DFT results

rhombohedral Ti₃Fe₇O₁₅ [#148] | HSE06 hybrid DFT | calculated least direct gap 1.48 eV
triclinic SnIn₅Sb₃Te [#1] | HSE06 hybrid DFT | calculated least direct gap 0.31 eV | calculated band gap with spin-orbit coupling 0.09 eV
orthorhombic Al₂La₂SrO₇ [#63] | HSE06 hybrid DFT | calculated least direct gap 4.70 eV | calculated band gap with spin-orbit coupling 4.70 eV
P4O6 [P21/m] | HSE06 hybrid DFT | calculated least direct gap 4.88 eV
orthorhombic SnAl₈O₁₄ [#26] | HSE06 hybrid DFT | calculated least direct gap 2.76 eV
monoclinic Zn₂CaSe₃ [#9] | r2SCAN+rVV10 | calculated least direct gap 2.22 eV
monoclinic SnHfO₄ [#13] | HSE06 hybrid DFT | calculated least direct gap 5.25 eV
rhombohedral YCa₂SbO₆ [#148] | HSE06 hybrid DFT | calculated least direct gap 6.10 eV